Computed values

HSE06 gives C on O's site next to F on O's site in HfZrO4 (Pc) (polar orthorhombic phase, Hf and Zr in alternate (001) planes, charge 0, spin 1/2, on the O site with 1 Hf and 2 Zr at a mean 2.11 Å and the O site with 2 Hf and 2 Zr at a mean 2.19 Å, about C1 symmetry, nucleus: O with 2 Hf at 2.12 to 2.23 Å and 2 Zr at 2.15 to 2.27 Å, 2.55 Å from the atom with the most spin) (remark: this charge is never the stable one) a principal ¹⁷O hyperfine value (smallest in size) of -14.4 MHz, a principal ¹⁷O hyperfine value (middle in size) of -14.5 MHz, a principal ¹⁷O hyperfine value (largest in size) of -39.7 MHz and a core-polarization part of the isotropic ¹⁷O hyperfine coupling of 6.45 MHz. DD-PBE0 on HSE06 geometries predicts that the In-S pair (In_{Ge}–S_{Ge}) in diamond-cubic Ge (at the measured lattice, charge 0, spin 1/2, about C3v symmetry, nucleus: Ge with 4 Ge at 2.45 to 2.46 Å, 2.45 Å from the atom with the most spin, mean of 6 alike) (remark: the cell is far too small for this state; sensitive to the k-mesh) has a net spin on the atom (in its Voronoi cell) of 0.014 electrons. r2SCAN+rVV10 gives the reaction Bi(CH3)3(g) → Bi(CH3)2* + CH3* (dissociative adsorption) at the two atoms of one dimer (bare As and bare As) on pristine GaAs(001) c(4×4)β (mid-block dimer, 1.28 nm² periodic cell) a zero-point correction to the activation barrier (from the adsorbed state) of -0.06 eV, a zero-point correction to the transition-state energy (relative to the separated reactants) of -0.04 eV, a zero-point correction to the adsorption energy before reaction of 0.02 eV and a zero-point correction to the reaction energy (from the separated reactants to the product) of 0.05 eV. LAK on r2SCAN geometries gives an O atom (bonded to 4 In at 2.15 to 2.34 Å) in amorphous In-Ga-Zn oxide (In:Ga:Zn = 3:1:1) (defect-free, quenched sample 6) (remark: such values missed their lab check; a learned potential made the glass) a quadrupole coupling C_Q of ¹⁷O of 3.43 MHz. a mean-field microkinetic model on optB88-vdW//rev-vdW-DF2 (worse than guessing on published processes) predicts that thermal ALD of MoSi₂ on Si-terminated hexagonal MoSi₂(101̄1) from MoBr₄, then SiHCl₃, then H₂ (doses: 10 Pa for 2 s then 100 Pa for 10 s then 100 Pa for 10 s, with 5 s purges) (remark: this model missed its lab check; growth from the precursor alone may be false; some by-products' volatility is assumed; saturation is unsure, as dense layers rebuild the surface; no growth of MoSi2, with solid MoBr2 favoured; that may be false, as this functional puts deposition too far uphill) has a net Mo growth per cycle (200 °C) of 0.046 atoms/nm² and a net Si growth per cycle (200 °C) of 0.00 atoms/nm². r2SCAN predicts that an O atom (of a hydroxyl; neighbours Zn at 2.08 Å (which has 4 O), In at 2.25 Å (5 O), In at 2.39 Å (6 O); H at 1.002 Å; 1.0 Å from the defect) at interstitial H (charge -1; as a hydroxyl; nearest metals In at 2.6 Å, Zn at 2.6 Å, In at 2.6 Å, In at 2.9 Å and Zn at 2.9 Å) in a-InZnO (In:Zn = 1:1) (remark: not checked against measurements; a learned potential made the glass; metals trap two of the electrons, and in HSE06 such forms are almost never as stable as charge +1; includes a lasting rearrangement of the glass; without the cell's charged background, about 0.2 eV higher per unit of positive charge; with the core hole its sign may differ) has an initial-state O 1s binding-energy shift (relative to its element's mean in the defect-free film) of 0.51 eV and an initial-state O 1s binding-energy shift (relative to the same atom without the defect) of 0.81 eV. r2SCAN+rVV10 with HSE06 band edges + a hydrogenic model with r2SCAN's band mass gives a Li-on-Bi substitution (Li_{Bi}) in rhombohedral Bi₂Te₃ (R3̄m, rhombohedral) (remark: spin-orbit coupling matters here, and is left out; this method missed its lab check) a transition level above valence band (0/-1) of 0.00 eV, a transition level below conduction band (0/-1) of 0.84 eV, a transition level above valence band (-1/-2) of 0.00 eV and a transition level below conduction band (-1/-2) of 0.84 eV. r2SCAN gives an O atom (of a hydroxyl; neighbours Ga at 1.85 Å (which has 4 O), In at 2.15 Å (6 O); H at 0.974 Å; 0.97 Å from the defect) at interstitial H (charge +1; as a hydroxyl; nearest metals Ga at 2.4 Å, In at 2.6 Å, In at 2.7 Å, In at 3.0 Å and Ga at 3.1 Å) in a-InGaO (In:Ga = 1:2) (remark: not checked against measurements; a learned potential made the glass; without the cell's charged background, about 0.2 eV higher per unit of positive charge; with the core hole its sign may differ) an initial-state O 1s binding-energy shift (relative to its element's mean in the defect-free film) of 1.06 eV and an initial-state O 1s binding-energy shift (relative to the same atom without the defect) of 1.39 eV. rev-vdW-DF2 gives NH-precovered Rh(111) (3.8 NH per nm²) with adsorbed Rh(CH₂CHCH₂)₃ (lateral cell area: 1.57 nm²) a C-H bond length within the adsorbate of 1.27 Å. LAK on r2SCAN geometries gives an O atom (bonded to 3 In; 3.81 Å from the defect) at two interstitial H from a split H2 (charge 0; as one H on metal and a hydroxyl; the metals nearest to either H are In at 1.8 Å, Zn at 2.3 Å, Zn at 2.4 Å, In at 2.8 Å and In at 2.8 Å) in a-InZnO (In:Zn = 5:1) (remark: such values missed their lab check; a learned potential made the glass) a quadrupole coupling C_Q of ¹⁷O of 5.03 MHz. r2SCAN molecular dynamics gives the recoil ejection of F from the surface of aminated monoclinic HfO2(001), with 3.8 bridging NH2 and 3.8 bridging OH per nm², then modified (added HF: 5.7 per nm²) (kick along the outward normal to the F atom, which has 1 F-Hf bond to the surface and lies 2.32 Å below the highest atom, 1.06 nm² cell at 0 K, one trajectory after a recoil of 8.616 eV) (remark: the fragment may still share charge with the slab where its flight was stopped) a force pulling the F back (at 5.87 fs) of 2.48 eV/Å, a force pulling the F back (at 12.2 fs) of 2.00 eV/Å, a force pulling the F back (at 17.88 fs) of 1.22 eV/Å, a force pulling the F back (at 25.07 fs) of 0.81 eV/Å, a force pulling the F back (at 31.29 fs) of 0.71 eV/Å and a force pulling the F back (at 39.08 fs) of 0.76 eV/Å. r2SCAN+rVV10 gives the etch step Br2(g) → Br (held as an anion, near the surface but with no covalent bond to it) + Br (on a further Si and its neighbour Si), with the surface's Si-Si parted (the first reaction of Br2 near the Si-Si chain bond of (*Si)(*SiH)2SiBr) on Si(110), with one H on each top Si atom (1.25 nm² cell) (remark: so low a frequency is only rough) a lower bound on the transition state's imaginary frequency of 48 cm-1.